Calculations on a sheet of Hf2Ti2SnS10 in C2/m (1 layer) with HSE12s yield an electron affinity of 5.47 eV.